Computed values

Within r2SCAN, an O atom (bonded to 3 In; 2.75 Å from the defect) at an O vacancy holding one H (charge -1; as H on metal; the missing O was bonded to 3 In; nearest metals In at 1.7 Å, In at 2.3 Å, In at 2.5 Å, In at 3.0 Å and In at 3.0 Å) in a-InZnO (In:Zn = 2:1) (remark: such values missed their lab check; a learned potential made the glass; the structure isn't a minimum in HSE06; it may ionize in a larger cell; metals trap two of the electrons, and in HSE06 such forms are almost never as stable as charge +1) is found to have a NQCC C_Q for ¹⁷O of 5.34 MHz and a quadrupolar asymmetry parameter ηQ of 0.13.